{"formula": "Sn4Pt3PdS4", "sg": "#1", "xc": "r2SCAN+rVV10", "shear modulus [GPa]": 65, "Young's modulus [GPa]": 166}